Simulation summary

DFT (PBEsol) predicts that a substitutional platinum impurity at the carbon site in beta-SiC (neutral charge state) (remark: from a small supercell, whose images affect the defect strongly) has a shortest Pt–Si distance around Pt (×3) of 2.26 angstrom, a Pt–Si stretching force constant for the 3 nearest Si neighbors of 13.3 eV/Å², a 4th shortest Pt–Si interatomic distance of 2.29 angstrom and a Pt–Si stretching force constant for the 4th nearest Si atom of 12.7 eV/Å².